At the PBEsol level, rhombohedral RbLaSe2 (space group R-3m) (on the lattice of RbLaS2) shows a mean nearest-neighbour distance of 3.025 angstrom and a ⟨d⟩ from the Se site to its 3 NNs of 2.940 angstrom. According to PBEsol, CaZn5 (space group P6/mmm) (on the lattice of CaPd5) has a mean nearest-neighbour distance of 2.708 angstrom and an average first-shell bond length around the Zn site of 2.653 angstrom. According to r²SCAN, cristobalite-type BPO4 (space group I-4) (+1.5% biaxial strain in the (001) plane, other dimensions held) has a mean nearest-neighbour distance of 1.476 angstrom and a shortest O–neighbor distance in the first coordination shell of 1.466 angstrom. At the PBEsol level, HfNbC2 (space group P4/mmm) (on the lattice of TaNbC2) shows a mean nearest-neighbour distance of 2.216 angstrom and a ⟨d⟩ from the Hf site to its 6 NNs of 2.222 angstrom. At the PBEsol level, α-alane (aluminum hydride) (+2% biaxial strain in the (10-10) plane, other dimensions held) shows a mean nearest-neighbour distance of 1.729 angstrom, a shortest Al–neighbor distance in the first coordination shell of 1.725 angstrom and a longest center-to-vertex distance in the Al coordination polyhedron of 1.736 angstrom. At the PBEsol level, defect chalcopyrite cadmium gallium telluride (space group I-4) (on the lattice of CdIn2Te4) shows a mean nearest-neighbour distance of 2.704 angstrom and a ⟨d⟩ from the Ga site to its 4 NNs of 2.679 angstrom. According to PBEsol, rhombohedral CdZnSeTe (space group R3m) (on the lattice of HgZnSeTe) has a mean nearest-neighbour distance of 2.596 angstrom and a ⟨d⟩ from the Cd site to its 4 NNs of 2.719 angstrom. At the PBEsol level, trigonal GeSi2 (space group P3m1) (on the lattice of SnSi2) shows a mean nearest-neighbour distance of 2.501 angstrom and a ⟨d⟩ from the Ge site to its 4 NNs of 2.526 angstrom. At the PBEsol level, MgO (space group Fm-3m) (+1.6% uniaxial strain along [001], other dimensions held) shows a mean nearest-neighbour distance of 2.105 angstrom, a shortest O–neighbor distance in the first coordination shell of 2.105 angstrom and a longest center-to-vertex distance in the O coordination polyhedron of 2.139 angstrom. According to PBEsol, cubic TiPtSi (space group F-43m) (on the lattice of HfPtSi) has a mean nearest-neighbour distance of 2.619 angstrom and a ⟨d⟩ from the Ti site to its 4 NNs of 2.619 angstrom. At the PBEsol level, cubic VMoSi (space group F-43m) (on the lattice of VCoSi) shows a mean nearest-neighbour distance of 2.327 angstrom and a ⟨d⟩ from the Mo site to its 8 NNs of 2.327 angstrom. At the PBEsol level, CsVBr3 (space group P63/mmc) (on the lattice of CsCdBr3) shows a mean nearest-neighbour distance of 2.866 angstrom and a ⟨d⟩ from the V site to its 6 NNs of 2.627 angstrom.